Simulation summary

compound  space group  case  method  remark  result
C  Fd-3m  Sn on C's site next to interstitial H, in its lowest form at each charge  DD-r2SCAN  -  defect relaxation volume in charge state +1 at E_F = E_VBM 18.9 Å³; Ω_rel for q = +1 with E_F at the conduction-band minimum 19.7 Å³; sensitivity of the defect formation energy to biaxial tensile strain in the (001) plane, charge state +1, electron chemical potential at the VBM -987 meV/%; dE_f/dε for uniaxial stress ∥ [110] (ε > 0 in tension, q = +1, E_F = E_VBM, min. over orientations) -547 meV/%; formation energy change per unit tensile strain under [110] uniaxial stress, highest value over orientations, q = +1, E_F at the valence band maximum -430 meV/%
indium monophosphide (InP)  -  Cd_In-Sn_In complex, most favourable atomic arrangement for each defect charge  DFT (r2SCAN)  -  relaxation volume of the defect with charge 0 -0.2 Å³; lowest (most negative or least positive) strain derivative of the formation energy among defect orientations, (001) biaxial tension, q = 0 -1 meV/%; upper bound over defect orientations of the formation energy change per unit tensile biaxial strain in the (001) plane, defect charge 0 2 meV/%; strain derivative of the defect formation energy for uniaxial stress along [110] (tensile strain positive), charge state 0, minimum over defect orientations -1 meV/%; dE_f/dε for uniaxial stress ∥ [110] (ε > 0 in tension, q = 0, max. over orientations) 1 meV/%
baddeleyite-type hafnium dioxide  -  Mg_Hf-S_O complex, most favourable atomic arrangement for each defect charge  DFT (r2SCAN)  not checked against measurements  relaxation volume of the defect with charge 0 9.6 Å³; biaxial strain coefficient of the formation energy, (001) plane, tensile strain positive, charge state q = 0 -159 meV/%; ∂E_form/∂ε for [100] uniaxial loading with free lateral relaxation, tensile strain positive, charge 0 -158 meV/%
gallium monoarsenide (GaAs)  -  point defect Hf_Ga, most favourable atomic arrangement for each defect charge  DFT (r2SCAN)  -  relaxation volume of the defect with charge 0 12.4 Å³; lowest (most negative or least positive) strain derivative of the formation energy among defect orientations, (001) biaxial tension, q = 0 -74 meV/%; upper bound over defect orientations of the formation energy change per unit tensile biaxial strain in the (001) plane, defect charge 0 -46 meV/%; strain derivative of the defect formation energy for uniaxial stress along [110] (tensile strain positive), charge state 0, minimum over defect orientations -36 meV/%; dE_f/dε for uniaxial stress ∥ [110] (ε > 0 in tension, q = 0, max. over orientations) -23 meV/%
baddeleyite (zirconium oxide)  -  Ca_Zr-Ti_Zr complex, most favourable atomic arrangement for each defect charge  DD-r2SCAN  not checked against measurements  defect relaxation volume in charge state -2 at E_F = E_VBM 6.4 Å³; Ω_rel for q = -2 with E_F at the conduction-band minimum 5.7 Å³; sensitivity of the defect formation energy to biaxial tensile strain in the (001) plane, charge state -2, electron chemical potential at the VBM -68 meV/%; formation energy change per unit tensile strain under [100] uniaxial stress, q = -2, E_F at the valence band maximum -109 meV/%
rutile germanium oxide  -  As_Ge-Si_Ge complex, most favourable atomic arrangement for each defect charge  DD-r2SCAN  not checked against measurements  defect relaxation volume in charge state -1 at E_F = E_VBM 5.9 Å³; Ω_rel for q = -1 with E_F at the conduction-band minimum -2.5 Å³; sensitivity of the defect formation energy to biaxial tensile strain in the (001) plane, charge state -1, electron chemical potential at the VBM -93 meV/%; formation energy change per unit tensile strain under [100] uniaxial stress, q = -1, E_F at the valence band maximum -24 meV/%
elemental silicon (Si)  -  Sb_Si-Te_Si complex, most favourable atomic arrangement for each defect charge  DFT (r2SCAN)  -  defect relaxation volume in charge state +1 at E_F = E_VBM 24.3 Å³; Ω_rel for q = +1 with E_F at the conduction-band minimum 21.5 Å³; sensitivity of the defect formation energy to biaxial tensile strain in the (001) plane, charge state +1, electron chemical potential at the VBM -186 meV/%; dE_f/dε for uniaxial stress ∥ [110] (ε > 0 in tension, q = +1, E_F = E_VBM, min. over orientations) -108 meV/%; formation energy change per unit tensile strain under [110] uniaxial stress, highest value over orientations, q = +1, E_F at the valence band maximum -67 meV/%
4H-carborundum  P63mc  Ti_Si-H_i complex, most favourable atomic arrangement for each defect charge  DFT (r2SCAN)  not checked against measurements  defect relaxation volume in charge state -1 at E_F = E_VBM 7.9 Å³; Ω_rel for q = -1 with E_F at the conduction-band minimum 7.5 Å³; sensitivity of the defect formation energy to biaxial tensile strain in the (001) plane, charge state -1, electron chemical potential at the VBM -191 meV/%; dE_f/dε for uniaxial stress ∥ [100] (ε > 0 in tension, q = -1, E_F = E_VBM, min. over orientations) -78 meV/%; formation energy change per unit tensile strain under [100] uniaxial stress, highest value over orientations, q = -1, E_F at the valence band maximum -75 meV/%